Calculated properties

SiGe3O8 in #71, under biaxial strain of -3% in the (001) plane / LDA / volume: 8.4 A^3/atom
Ba2SnGeF8 in P4mm / r²SCAN+rVV10 / orientationally averaged effective hole mass (harmonic average): 2.936 mₑ
Pt6SiGe2 in #174 / PET-OMat-S (machine-learned potential) / lowest zone-center optical phonon frequency (negative if imaginary): -51.81 cm^-1
Pt7NiGe4Si4 in #6, under biaxial strain of +1.5% in the (001) plane / SevenNet-l3i5 (machine-learned potential) / volume: 15.9 A^3/atom
YInN2 in #156 / LDA / theoretical minimum vertical band gap: 0.755 eV
TaNbMo2 in #10 / TPSS / density of states within about 0.2 eV of the Fermi energy: 0.642 states/eV per atom / mean magnitude of the group velocity on the Fermi surface: 6.193 10⁵ m/s
TaNb3Co8 in #160, uniaxial strain ∥ [0001]: -0.8% / PBE (remark: doubtful) / total magnetic moment per atom: 0.11 μB per atom
GeSi3O8 in #10 / r²SCAN / lattice constant a: 4.236 angstrom / b: 2.724 angstrom / cell length c: 8.495 angstrom / crystal density: 4.825 g/cm3 / average nearest-neighbour interatomic distance: 1.786 angstrom / conventional-cell β: 90.25 deg